Computed values

compound; symmetry; system; theory; remark; DOS near E_F (about ±0.2 eV) [states/eV per atom]
Ca₂PtZn(010); Amm2; 6.3 Å thick film; GGA-PBE; -; 0.460
Ba₂BiSb₂(001); Immm; 15.0 Å thick film; GGA-PBE; -; 0.500
MgPb₃(11-20); P-6m2; 5.3 Å thick film; optB88-vdW; doubtful; 0.493
NbMoS4; Cm; sheet, 3 layers; PBE+D3(BJ); -; 0.520